Simulation summary

Compound; System; Theory; Remark; Bond length d(Ta-H) [Å]; min. Ta-Ta bond distance [Å]; Ta-Ta bond length (max) [Å]; Ta–C(ads) bond length [Å]; Ta–Al(ads) bond length [Å]
clean Ta(110); "surface Ta atom (bonded to H and 10 Ta, and to C and Al of the adsorbate; 0.1 Å above the adsorbate-free surface's top heavy atom) beside reacted AlMe3 (split into C2H5Al (on Ta), H (on Ta) and CH3 (on Ta)), at a coverage of 0.81/nm²"; r²SCAN+rVV10; other products may be lower; 2.04; 2.84; 3.35; 2.49; 2.86